compound	symmetry	case	method	remark	result
initially bare bixbyite In2O3(111), after replacing 3.4 O per nm² by S	-	1.78 nm² cell	r2SCAN+rVV10	-	initial mean Bader charge of surface In later bonded to 1 added S 1.91 e; mean QTAIM (Bader) atomic charge of surface In in the modified surface, 1 added S attached 1.80 e; pre-modification average In–O back-bond distance (bonds that remain unbroken) at surface In sites that bind 1 added S 2.186 Å; mean d(In–O) of intact back bonds, post-modification, surface In with 1 added S 2.173 Å
low-density a-InGaZnO4 (ρ = 5.24 g/cm³)	-	O atom (neighbours Zn at 1.94 Å (which has 4 O), Zn at 1.96 Å (4 O), In at 2.00 Å (4 O); 3.72 Å from the defect) at an O vacancy (charge 0; the missing O was bonded to 1 In, 1 Ga and 1 Zn; nearest metals Zn at 1.7 Å, In at 1.7 Å, Ga at 2.8 Å, In at 3.1 Å and Ga at 3.3 Å), 1 eV broadening, energy scale calibrated to ZnO's measured peak	r2SCAN with a full core hole	such values missed their lab check; a learned potential made the glass	oxygen K-edge XAS onset (0.25 Mb cross-section threshold) 530.51 eV; centroid energy of the O K-edge absorption spectrum between 528 and 548 eV 538.41 eV; O K-edge XANES peak energy (peak 1 of 2) 536.5 eV; E_peak (O K-edge XAS, 2nd of 2 peaks) 544.8 eV
OH-terminated a-WO3 (4.1 OH/nm²) as a model for tungsten native oxide	-	reaction HfCpCl3 → Hf(C5H5)Cl2* + Cl* (HfCpCl3 = trichloro(cyclopentadienyl)hafnium), 1.46 nm² cell	r2SCAN+rVV10	not checked against measurements; one patch of a glass that a learned potential made	ΔE_rxn (separated reactants → adsorbed products) -0.07 eV
Y-doped tetragonal (P42/nmc) ZrO2 with Y on 6.25% of cation sites and compensating vacancies on 1.56% of O sites	-	clamped to the polar phase's (111) plane at -2% biaxial strain, in its own lowest orientation, one quasi-random Zr30Y2O63 cell	DFT-LDA	the same calculation in r2SCAN+rVV10 missed its lab check	εr^S (static, mean) 35.3; static relative permittivity perpendicular to the film plane, strain held fixed, 4-fold axis inclined about 55° to the normal 42.2; lowest principal low-frequency permittivity at constant strain, electronic plus ionic 23.3; second-largest principal static permittivity at constant strain 32.9; largest principal static relative permittivity ε^S 49.7
free-standing (110) slab of tetragonal (P42/nmc) Hf0.5Zr0.5O2 with 4 cation layers	-	indexed on a 3.6 × 3.6 × 5.2 Å cell, Hf and Zr in alternate planes, bare, held to its symmetry	one-shot HSE06 on r2SCAN+rVV10 orbitals and geometries	not checked against measurements	polymorph energy of the bulk from which the slab was cut, measured from the monoclinic (P21/c) bulk 125.9 meV per cation
α-cristobalite SiO2 (101) with silanol number αOH = 4.9 nm⁻² (single silanols)	-	O atom (in C2F3O2; bonded to C, and to Si of the surface) of the adsorbed product of the step OH* + CF3COOH → O2CCF3* + H2O, coverage 0.61 per nm²	r2SCAN+rVV10	the product may have lower forms	r(O-C) 1.32 Å; O–Si(surf) bond length 1.67 Å; height along the surface normal, measured from the adsorbate-free slab's topmost heavy atom 0.1 Å
decomposition of surface-bound cyclo[C(C(CH2)(CH3))CHCHC(CH3)CHCH] to adsorbed cyclo[C(C(CH)(CH3))CHCHC(CH3)CHCH] and adsorbed H over Ru(0001)	-	-	r2SCAN+rVV10//rev-vdW-DF2	not checked against measurements	reaction energy for separately adsorbed reactants and products -0.24 eV
indium gallium oxide (amorphous, 1 In per 2 Ga)	-	13 O atoms (those within 4 Å of the defect) at an O vacancy (charge 0; the missing O was bonded to 2 In and 2 Ga; nearest metals Ga at 1.5 Å, In at 1.9 Å, In at 2.3 Å, Ga at 2.5 Å and Ga at 3.4 Å)	r²SCAN	not checked against measurements; a learned potential made the glass	mean O 1s binding energy shift in the initial-state approximation, relative to the same atoms without the defect 0.04 eV
the gas-phase ligand exchange Al(CH3CH(CH3)O)(CH3)2 + Zn(C2H5)2 → Al(C2H5)(CH3)2 + Zn(CH3CH(CH3)O)(C2H5)	-	-	ωB97X-D3(BJ)	-	internuclear separation of the reacting Al–O bond in the first reactant 1.70 Å; first-reactant Mayer bond order for the Al–O bond that undergoes reaction 1.14; Hirshfeld partial charge on the Al atom of the first reactant 0.61 e; second reactant's reacting Zn–C bond length 1.96 Å; Mayer's bond order for the reacting zinc-carbon bond in the second-listed reactant 0.97; Zn Hirshfeld charge (reactant 2) 0.48 e
otherwise H-covered Si(110)	-	band of the scissor of AsH2 bonded to Si (one mode per cell) at the reacting site after the step AsH3(g) → AsH2* + H* (at two bonded surface atoms (bare Si and bare Si)), 1.3 nm² cell	r2SCAN+rVV10	the product may have lower forms	harmonic normal-mode frequency 972 1/cm; harmonic frequency of the deuterated isotopologue (D replacing H) 692 1/cm
monoclinic hafnia	P2_1/c	vacancy on the oxygen sublattice neighboring a fluorine substitutional on oxygen (V_O–F_O), charge 0, spin 1/2, on the O site with 4 Hf at a mean 2.20 Å and the O site with 3 Hf at a mean 2.08 Å, about C1 symmetry, nucleus: Hf with 6 O at 2.08 to 2.23 Å, 3.28 Å from the atom with the most spin	PBEsol on HSE06 geometries	-	atomic spin population (Voronoi partitioning) 0.150 electrons
free-standing ZrO2 slab (parent phase: monoclinic P21/c, orientation: (001), cation layers: 6)	-	with 2 × (O added as a peroxide) on each face per 27 Å² cell	r2SCAN+rVV10	the same calculation in HSE06 missed its lab check; the k-mesh can miss a band edge	E_vac − E_VBM(bulk) averaged over both surfaces 8.81 eV
the aqueous equilibrium [B(OH)3] + H2O2 ⇌ [B(HO2)(OH)2] + H2O	-	ligand, in any protonation state: peroxide	r2SCAN-D4/SMD//B3LYP-D4 with no outer waters	not checked against measurements, and ωB97M-V/SMD's mean absolute error on binding constants is 8.1 log units	log_10 K (25 °C) -1.9
Al3Ti (titanium trialuminide)	I4/mmm	D022 structure	RPBE on rescaled r2SCAN geometries	not checked against measurements	ballistic conductance per cross-sectional area of the bulk crystal for [001] transport at 300 K 0.489 ×10¹⁵ S/m²
β-silicon nitride	P6_3/m	migration of the gold interstitial, path: the lowest for long-range travel along one line, charge -1	r²SCAN	not checked against measurements	diffusion barrier 0.22 eV; migration volume (positive if pressure raises the barrier) -0.3 Å3; strain derivative of the migration barrier for biaxial strain in the (001) plane (tensile positive) -9 meV/%; strain sensitivity of the diffusion (migration) barrier, ∂Em/∂ε, uniaxial stress along [100], tension positive -3 meV/%
D019 Al3Y(0001) with a flat, clean surface	-	primitive surface cell	LAK + Boltzmann transport	the same calculation in r2SCAN missed its lab check on pure metals	1 − p, with p the Fuchs specularity parameter (0 for specular reflection) 0.310; surface-scattering contribution to the resistivity–thickness product per surface, thick-film limit 17.77 μΩ cm nm; degree of diffuse electron scattering 1 - p without relaxation (0 when purely specular) 0.315; excess resistivity × film thickness per surface, thick-film limit, assuming completely diffuse surface scattering 57.34 μΩ cm nm
an extra Cu atom in amorphous HfO2	-	Fermi level at mid-gap	r2SCAN+rVV10 on r2SCAN geometries	not checked against measurements; a learned potential made the glass	stable charge state q 1 e
near-interface Si dangling bond (back bonds: 2 Si, 1 O) in Al2O3 on Si(001)	-	0.6 Å into the Si from interface 2, the lower (001) face of Si against Al2O3, total charge +1, reaction: Si-H → bare Si + H in a nearby bond	HSE	one path at one site in one model; this method missed its lab check	ETS − EFS 0.59 eV
indium gallium oxide (amorphous, 3 In per 1 Ga)	-	O atom (bonded to 3 In and 1 Ga; 3.08 Å from the defect) at an O vacancy (charge 0; the missing O was bonded to 1 In and 2 Ga; nearest metals Ga at 1.5 Å, In at 1.9 Å, Ga at 2.4 Å, Ga at 2.7 Å and Ga at 3.5 Å)	HSE06 on r2SCAN geometries	such values missed their lab check; a learned potential made the glass	electric quadrupole coupling constant C_Q of the O-17 nucleus 2.82 MHz
reaction Sc(cyclo[CCHCHCHCH])Cp2* → ScCp2* + cyclo[CCHCHCHCH]* on Al/Sc-terminated Al3Sc(111)	-	-	harmonic transition-state theory on rev-vdW-DF2	this method missed its lab check on barriers; the surface itself rearranges	decadic logarithm of the forward rate coefficient in s⁻¹ at 200 °C 4.3; decadic logarithm of the forward rate coefficient in s⁻¹ at 300 °C 5.7; decadic logarithm of the forward rate coefficient in s⁻¹ at 400 °C 6.7; log10 of the reverse rate constant in s⁻¹ at 300 °C, per site at unit coverages 7.5
aqueous Si(OSiH3)3-OH + H2F3⁻ reaction (Si–O cleavage, SiO2 cluster model)	-	3 further explicit waters, etchant at 1 mol/L, associative path	r2SCAN-D4/SMD//B3LYP-D4	this method missed its lab check; the change with temperature is unreliable	per-bond log10 TST rate (rate in s⁻¹) for 1 M etchant at T = 80 °C 4.2
elementary step C2H6* → 2CH3* on HfN(100) (Hf/N-terminated)	-	-	harmonic transition-state theory on rev-vdW-DF2	this method missed its lab check on barriers; the program warned about an electronic state	decadic logarithm of the forward rate coefficient in s⁻¹ at 200 °C -10.0; decadic logarithm of the forward rate coefficient in s⁻¹ at 300 °C -6.1; decadic logarithm of the forward rate coefficient in s⁻¹ at 400 °C -3.3; log10 of the reverse rate constant in s⁻¹ at 300 °C, per site at unit coverages -12.4; log10 of the reaction probability per gas-surface collision at 300 °C -18.3
a-In–Ga–Zn–O with cation ratio In:Ga:Zn = 3:1:1	-	17 non-hydroxyl O atoms (those within 4 Å of the defect) at an O vacancy holding two H (charge +2; as one H on metal and a hydroxyl; the missing O was bonded to 1 In and 3 Zn; nearest metals In at 2.0 Å, Zn at 2.1 Å, Zn at 2.3 Å, Zn at 2.8 Å and Zn at 3.1 Å)	r²SCAN	not checked against measurements; a learned potential made the glass; without the cell's charged background, about 0.2 eV higher per unit of positive charge	mean O 1s binding energy shift in the initial-state approximation, relative to the same atoms without the defect 0.19 eV
single gas-phase pair of neutral Ti and La atoms	-	lowest electronic state found, head-on collision, by centre-of-mass energy	scalar-relativistic ωB97M-V	not checked against measurements	distance of closest approach r0 at E = 1000 eV 0.611 Å; distance of closest approach r0 at E = 3000 eV 0.4338 Å
rocksalt AlN with O on 12.5% of the anion sites and compensating vacancies on 4.17% of the cation sites	-	stress-free, Al46N42O6 cell	DFT-LDA	not checked against measurements	cell parameter a 4.002 Å
zinc-blende CdS	F-43m	C on Cd's site	G₀W₀@r2SCAN + r2SCAN relaxation energies	not converged with the cell's size; not checked against measurements	(+1/+2) defect level above the top of the valence band 1.34 eV; (0/+1) defect level above the top of the valence band 1.72 eV
4H-SiC (P63mc) with In on 2.78% of the C sites (1.3×10²¹ cm⁻³)	-	periodic array of neutral dopants, site beside 4 Si (hexagonal), at the undoped r2SCAN lattice, site symmetry 3m, no spin-orbit coupling	HSE06 on r2SCAN geometries	not checked against measurements; another form is close in energy, and other methods may prefer it	calculated mean energy of the third-lowest minority-spin impurity band in the gap (above the valence band edge) 2.53 eV; calculated bottom of the third-lowest minority-spin impurity band in the gap (above the valence band edge) 2.45 eV; calculated top of the third-lowest minority-spin impurity band in the gap (above the valence band edge) 2.77 eV; filling of the third-lowest minority-spin impurity band in the gap 25 %; share on In of the third-lowest minority-spin impurity band in the gap 30 %; share on In's neighbors of the third-lowest minority-spin impurity band in the gap 26 %
gaseous RhCp(PH3)	-	name: (cyclopentadienyl)(phosphine)rhodium	binary-encounter-Bethe (BEB) theory on Hartree-Fock orbitals with an ωB97M-V threshold	not checked against measurements; Hartree-Fock's electronic state may differ from DFT's; a ground state's spin is unsure	σ_ion (total, electron impact, 8 eV) 0.378 Å²; σ_ion (total, electron impact, 10 eV) 1.25 Å²; σ_ion (total, electron impact, 12 eV) 2.48 Å²; σ_ion (total, electron impact, 15 eV) 4.65 Å²; σ_ion (total, electron impact, 20 eV) 9.18 Å²; σ_ion (total, electron impact, 30 eV) 15.5 Å²
the gas-phase dissociative ionization e⁻ + MoO2Cl2(NMe3) → MoO2Cl2 + NMe3⁺ + 2 e⁻	-	-	r2SCAN-D4//ωB97X-D3(BJ)	not checked against measurements	0 K thermochemical limit for the reaction 8.32 eV
Pd2Si (palladium silicide)	P-62m	H bound to the Pd vacancy, the lowest of the inequivalent Pd sites	RPBE on rescaled r2SCAN geometries	not checked against measurements	log10 of the vacancy concentration per host atom required to trap 50% of the H at 100 °C -4.0; log10 of the vacancy concentration per host atom required to trap 50% of the H at 400 °C -2.0; log10 of the vacancy concentration per host atom required to trap 50% of the H at 800 °C -1.0
α-Al2O3	R-3c	Mn on Al's site, with the pure elements as reservoirs	HSE	a hybrid suits this metal reservoir poorly; not checked against measurements	defect formation energy with EF halfway between the VBM and CBM 3.04 eV; stable charge state q at midgap EF -1 e; formation energy in the +1 charge state with the Fermi level at the valence band maximum 0.55 eV; formation energy in the 0 charge state with the Fermi level at the valence band maximum 3.23 eV; formation energy in the -1 charge state with the Fermi level at the valence band maximum 7.09 eV
hcp Ru(0001) / B20 RhSi(001) junction	-	listed from the bottom up, matched at 14:4 surface cells, strained by up to 0.5%, each crystal's close-packed rows turned from the last one's by 9°	r²SCAN	an idealized interface	σ_Bader(Ru, bottom) -2.1 e/nm²; Bader net charge per unit area, upper RhSi 2.1 e/nm²